Computed values

We ran r2SCAN on Sr2IrNbO6 (P2_1/c, No. 14) and found that its atomic volume is 13 Å³/atom. We ran r2SCAN+D4 on C2H3NCl4 (P2_1/m, No. 11) and found that its atomic volume is 18 Å³/atom. When KAgC2O5 (P1) is calculated with r2SCANh, the atomic volume is 14 Å³/atom. When ordered Mg0.5Cd0.5Te0.25S0.75 (P-4m2, No. 115) is calculated with r2SCAN+rVV10, the atomic volume is 26 Å³/atom. When ordered Mg0.75Zn0.25Se (Pm, No. 6) is calculated with HSEsol, the atomic volume is 25 Å³/atom. When MnAl2O4 (Imma) is calculated with r2SCAN+U+rVV10, the atomic volume is 10 Å³/atom. When Ca2Rh5B2 (Pbam) is calculated with PBE, the atomic volume is 16 Å³/atom. When MgPt3O6 (Cmmm, No. 65) is calculated with r2SCAN+rVV10, the atomic volume is 11 Å³/atom. When Li3La3Tl2In (P-62m) is calculated with r2SCAN, the atomic volume is 28 Å³/atom. We ran r2SCAN on Sr2ScNbO6 (P21/c) and found that its atomic volume is 13 Å³/atom. We ran PBE on Mn3IrSi (P2_13, No. 198) and found that its atomic volume is 13 Å³/atom. We ran HSE06 on PbHoF5 (C2/c, No. 15) and found that its atomic volume is 14 Å³/atom.